First-principles data

| compound | symmetry | system | functional | computed band gap [eV] |
|---|---|---|---|---|
| HfSi | P6$_3$/mmc, No. 194 | (10-10) face, 6.4 Å film | PW91 | 0.00 |
| ScAlO3 | R3c | - | RPBE | 4.83 |
| HfSSe | Cm, No. 8 | 2D form, 2 layers | r²SCAN | 0.95 |
| YInB$_2$N$_4$ | Cm, No. 8 | (0 1 0) face, 5.8 Å film | PBE | 0.81 |